Calculated properties

Compound  Symmetry  Method  Result
tetragonal Al8Co4Y  No. 139  PET-OMat-S (machine-learned potential)  shear modulus (Hill average) 81.48 GPa; Young's modulus (Hill average) 201.3 GPa; elastic constant C11 272.6 GPa; elastic constant C12 66.82 GPa; elastic constant C13 49.81 GPa; elastic constant C33 263.5 GPa
Nb4CN3  Cm  MACE-MPA-0 (machine-learned potential)  shear modulus (Hill average) 137.0 GPa; Young's modulus (Hill average) 364.1 GPa; highest zone-centre vibration of the computed cell 580.0 cm⁻¹; energy relative to the Cmm2 order -0.142 meV/atom; Poisson's ratio (Hill average) 0.329; longitudinal speed of sound in a polycrystal 8.206 km/s
Cu3ZnO4  Pmm2  SevenNet-l3i5 (machine-learned potential)  shear modulus (Hill average) 32.00 GPa; Young's modulus (Hill average) 86.50 GPa
monoclinic Co2Fe5  No. 12  EAM (force field)  shear modulus (Hill average) 73.85 GPa; Young's modulus (Hill average) 195.0 GPa; Poisson's ratio (Hill average) 0.320; longitudinal speed of sound in a polycrystal 5.838 km/s; transverse speed of sound in a polycrystal 3.004 km/s; elastic Debye temperature 443.6 K